DFT results

Compound; Symmetry; System; Method; Remark; Result; measured
Hf₂TaTiO₈; P-4m2, tetragonal; -; PBEsol+U; -; magnetic moment 0.06 μB/atom; -
NaAgF₂; P4/mmm, tetragonal; -; GGA-PBEsol; without LO-TO splitting; highest zone-center phonon 278 cm-1; -
SnO₂; P3₂21, trigonal; -; GGA-PBE; -; "lowest optical phonon at the zone centre (negative if imaginary) 94.30 cm⁻¹; mean electronic relative permittivity 3.651; long-wavelength refractive index (mean over directions) 1.911"; "SnO2 (rutile, P42/mnm): electronic permittivity 3.9; SnO2 (tetragonal, P42/mnm): refractive index 1.996 (at 589 nm)"
SrHg₂Si₂; Imm2, orthorhombic; +2.4% (001) biaxial strain; GGA-PBE; -; "longest distance from Si to its first shell of neighbours 2.814 Å; strain normal to the (001) plane -1.515 %"; -
SnGeSb4Te8; R-3m; at 4.5 GPa; rev-vdW-DF2; -; volume 29.1 Å³/atom; -
α-NiS; -; -1.2% (11-20) biaxial strain; PET-OMat-S (machine-learned potential); -; "energy relative to the unstrained cell 1.517 meV/atom; mean in-plane stress, positive in tension -1.665 GPa"; -
TaTiO₄; Cmmm, orthorhombic; (100)-plane biaxial strain: +1.5%, cell clamped out of plane; MACE-MPA-0 (machine-learned potential); -; "energy relative to the unstrained cell 6.539 meV/atom; mean in-plane stress, positive in tension 5.809 GPa"; -
cubic InN; -; -; LDA; -; bulk modulus 149 GPa; InN (wurtzite, P63mc): bulk modulus 126 GPa